r2SCAN with spin–orbit coupling gives MgZn4Te5 (space group P3m1) an undoped conductivity σ along lattice vector c divided by scattering time τ at 900 K of 5.1e-05 ×10¹⁸ per Ω m s.
HSE06 with spin–orbit coupling gives SrAgTeF (space group No. 129) an undoped conductivity σ along lattice vector a divided by scattering time τ at 900 K of 2.4e-05 ×10¹⁸ per Ω m s and an undoped conductivity σ along lattice vector c divided by scattering time τ at 900 K of 1.2e-05 ×10¹⁸ per Ω m s.
HSE06 with spin–orbit coupling predicts that TiRhBi (space group F-43m) has an undoped electrical conductivity over relaxation time at 600 K of 0.00013 ×10¹⁸ per Ω m s and an undoped electrical conductivity over relaxation time at 900 K of 0.011 ×10¹⁸ per Ω m s.
HSE06 with spin–orbit coupling gives barium zirconium nitride (BaZrN2) (space group No. 129) an undoped conductivity σ along lattice vector a divided by scattering time τ at 900 K of 5.6e-05 ×10¹⁸ per Ω m s and an undoped conductivity σ along lattice vector c divided by scattering time τ at 900 K of 1.2e-06 ×10¹⁸ per Ω m s.
r2SCAN with spin–orbit coupling predicts that Ca4SbPO (space group No. 107) has an undoped conductivity σ along lattice vector a divided by scattering time τ at 600 K of 6.4e-06 ×10¹⁸ per Ω m s and an undoped conductivity σ along lattice vector c divided by scattering time τ at 600 K of 1.2e-06 ×10¹⁸ per Ω m s.
r2SCAN with spin–orbit coupling gives K3BP2 (space group No. 15) an undoped electrical conductivity over relaxation time at 900 K of 3.6e-05 ×10¹⁸ per Ω m s.
HSE06 with spin–orbit coupling gives magnesium aluminum selenide (MgAl2Se4) (space group No. 166) an undoped electrical conductivity over relaxation time at 900 K of 2.9e-05 ×10¹⁸ per Ω m s.
HSE06 with spin–orbit coupling gives PdO2 (space group Pnnm) an undoped conductivity σ along lattice vector a divided by scattering time τ at 600 K of 1.2e-05 ×10¹⁸ per Ω m s, an undoped conductivity σ along lattice vector a divided by scattering time τ at 900 K of 0.0029 ×10¹⁸ per Ω m s, a σ_b/τ (undoped, 600 K) of 2.2e-05 ×10¹⁸ per Ω m s, a σ_b/τ (undoped, 900 K) of 0.0047 ×10¹⁸ per Ω m s, an undoped conductivity σ along lattice vector c divided by scattering time τ at 600 K of 1.1e-05 ×10¹⁸ per Ω m s and an undoped conductivity σ along lattice vector c divided by scattering time τ at 900 K of 0.0025 ×10¹⁸ per Ω m s.
r2SCAN with spin–orbit coupling predicts that Sn2P2Se6 (tin selenohypodiphosphate) (space group No. 14) (remark: The undoped crystal's own electrons and holes change the coefficient by 10 μV/K or more up to 10¹⁸ per cm³ at 900 K, and the second set's often at heavier doping and lower temperature too. Those values hang on the gap, and on giving electrons and holes the same relaxation time. r2SCAN usually makes a gap too narrow. HSE06 gives these bands a gap of 1.67 eV) has an undoped electrical conductivity over relaxation time at 600 K of 2.3e-05 ×10¹⁸ per Ω m s.
HSE06 with spin–orbit coupling predicts that Na2Se2 (sodium diselenide) (space group No. 194) has an undoped conductivity σ along lattice vector a divided by scattering time τ at 600 K of 1.2e-05 ×10¹⁸ per Ω m s and an undoped conductivity σ along lattice vector c divided by scattering time τ at 600 K of 2.2e-05 ×10¹⁸ per Ω m s.
HSE06 with spin–orbit coupling predicts that ordered Hg0.25Cd0.75S (space group No. 31) has an undoped electrical conductivity over relaxation time at 900 K of 0.00011 ×10¹⁸ per Ω m s.
HSE06 with spin–orbit coupling gives BaAu2SnS4 (space group C2221) an undoped conductivity σ along lattice vector a divided by scattering time τ at 600 K of 3.4e-06 ×10¹⁸ per Ω m s, a σ_b/τ (undoped, 600 K) of 3.1e-06 ×10¹⁸ per Ω m s and an undoped conductivity σ along lattice vector c divided by scattering time τ at 600 K of 4.5e-06 ×10¹⁸ per Ω m s.
HSE06 with spin–orbit coupling predicts that Ag4CdGe2S7 (space group No. 9) has an undoped electrical conductivity over relaxation time at 900 K of 8.6e-05 ×10¹⁸ per Ω m s.
HSE06 with spin–orbit coupling predicts that titanium platinum indium antimonide (Ti2Pt2InSb) (space group No. 122) has an undoped electrical conductivity over relaxation time at 600 K of 9.2e-05 ×10¹⁸ per Ω m s and an undoped electrical conductivity over relaxation time at 900 K of 0.0080 ×10¹⁸ per Ω m s.
HSE06 with spin–orbit coupling predicts that intermetallic Ca3Pb (space group No. 221) has an undoped electrical conductivity over relaxation time at room temperature of 13 ×10¹⁸ per Ω m s, an undoped electrical conductivity over relaxation time at 600 K of 16 ×10¹⁸ per Ω m s and an undoped electrical conductivity over relaxation time at 900 K of 22 ×10¹⁸ per Ω m s.
HSE06 with spin–orbit coupling predicts that titanium iron silicide (TiFe4Si3) (space group No. 123) has an undoped electrical conductivity over relaxation time at 600 K of 0.00042 ×10¹⁸ per Ω m s and an undoped electrical conductivity over relaxation time at 900 K of 0.031 ×10¹⁸ per Ω m s.
HSE06 with spin–orbit coupling gives marcasite iron ditelluride an undoped conductivity σ along lattice vector a divided by scattering time τ at 600 K of 0.00020 ×10¹⁸ per Ω m s, an undoped conductivity σ along lattice vector a divided by scattering time τ at 900 K of 0.014 ×10¹⁸ per Ω m s, a σ_b/τ (undoped, 600 K) of 0.00020 ×10¹⁸ per Ω m s, a σ_b/τ (undoped, 900 K) of 0.014 ×10¹⁸ per Ω m s, an undoped conductivity σ along lattice vector c divided by scattering time τ at 600 K of 0.00045 ×10¹⁸ per Ω m s and an undoped conductivity σ along lattice vector c divided by scattering time τ at 900 K of 0.030 ×10¹⁸ per Ω m s.
HSE06 with spin–orbit coupling predicts that tetragonal LaBiOS2 has an undoped electrical conductivity over relaxation time at room temperature of 1.9e-05 ×10¹⁸ per Ω m s.
HSE06 with spin–orbit coupling gives AlAsS3 (space group No. 12) an undoped electrical conductivity over relaxation time at 900 K of 0.00010 ×10¹⁸ per Ω m s.
HSE06 with spin–orbit coupling gives Ba4BiAsO (space group I4mm) an undoped electrical conductivity over relaxation time at room temperature of 1.3e-06 ×10¹⁸ per Ω m s.
r2SCAN with spin–orbit coupling gives Sr2CaBN3 (space group No. 123) an undoped conductivity σ along lattice vector a divided by scattering time τ at 600 K of 4.4e-05 ×10¹⁸ per Ω m s and an undoped conductivity σ along lattice vector c divided by scattering time τ at 600 K of 5.4e-05 ×10¹⁸ per Ω m s.
r2SCAN with spin–orbit coupling gives zirconium aluminum carbide (ZrAl8C7) (space group No. 166) (remark: The undoped crystal's own electrons and holes change the coefficient by 10 μV/K or more up to 10²⁰ per cm³ at 300 K, up to 10²¹ at 600 K and up to 10²¹ at 900 K, and the second set's often at heavier doping and lower temperature too. Those values, of which some even have their sign reversed, hang on the overlap, and on giving electrons and holes the same relaxation time. r2SCAN can close a real gap. HSE06 gives these bands a gap of 0.30 eV) an undoped conductivity σ along lattice vector c divided by scattering time τ at room temperature of 0.84 ×10¹⁸ per Ω m s, an undoped conductivity σ along lattice vector c divided by scattering time τ at 600 K of 0.95 ×10¹⁸ per Ω m s and an undoped conductivity σ along lattice vector c divided by scattering time τ at 900 K of 1.2 ×10¹⁸ per Ω m s.
HSE06 with spin–orbit coupling gives Ba3Co(CN)3 (space group P63/m) an undoped conductivity σ along lattice vector a divided by scattering time τ at 600 K of 8.8e-05 ×10¹⁸ per Ω m s, an undoped conductivity σ along lattice vector a divided by scattering time τ at 900 K of 0.0059 ×10¹⁸ per Ω m s, an undoped conductivity σ along lattice vector c divided by scattering time τ at 600 K of 0.00013 ×10¹⁸ per Ω m s and an undoped conductivity σ along lattice vector c divided by scattering time τ at 900 K of 0.011 ×10¹⁸ per Ω m s.
r2SCAN with spin–orbit coupling gives LaYCu2O2Te2 (space group No. 99) an undoped electrical conductivity over relaxation time at 600 K of 1.8e-05 ×10¹⁸ per Ω m s.